With EAM (force field), we obtain for Pd4AgAu2 [C2/m] a transverse speed of sound in a polycrystal of 1.666 km/s and an elastic Debye temperature of 224.5 K.